Computed values

When UYbBa2O6 [P-1] is calculated with r²SCAN+U, the electrons per atom (filled shells, U 6d) is 1.6, the band centre from the valence band top (filled shells, U 6d) is -3.84 eV, the electrons per atom (filled shells, U 5f) is 2.6, the band centre from the valence band top (filled shells, U 5f) is -1.60 eV, the electrons per atom (filled shells, O 2p) is 4.9 and the band centre from the valence band top (filled shells, O 2p) is -2.86 eV.
When monoclinic CrKF3 is calculated with r²SCAN+U shifted to the HSE06 gap, the refractive index at 589 nm (along a) is 1.49, the refractive index at 589 nm (perpendicular to the ab plane) is 1.60 and the refractive index at 589 nm (along b) is 1.61.
When Bi2AuPd4 [C2/m] is calculated with r2SCAN meta-GGA, the calculated band gap with spin-orbit coupling is 0.00 eV.
We ran r2SCAN meta-GGA on Ni7Fe2Y3 [R-3m] and found that its bulk modulus is 132 GPa.
We ran r²SCAN+rVV10 on RhMnCs2S4 [C2/c] and found that its electron density of states mass is 2.2 m_e, its effective density of conduction states at 300 K is 7.9e+19 per cm³, its distance to the next conduction band of its spin is 0.04 eV, its hole mass is 7.0 m_e, its hole density of states mass is 6.6 m_e and its effective density of valence states at 300 K is 4.2e+20 per cm³.
We ran r²SCAN+rVV10 on EuK6Br8 [Fm-3m] and found that its other spins edge below the valence band top is 3.95 eV and its other spins edge above the conduction band bottom is 0.06 eV.
We ran r²SCAN+rVV10 on Bi2LaK3Te6 [C2/m] and found that its formation energy is -1.06 eV/atom.
We ran r²SCAN shifted to the HSE06 gap on AlBe2LiSe4 [I-42m] and found that its refractive index at long wavelengths is 2.29, its electronic permittivity is 5.23, its refractive index at 589 nm is 2.37, its birefringence at long wavelengths is 0.015, its birefringence at 589 nm is 0.019 and its Abbe number is 21.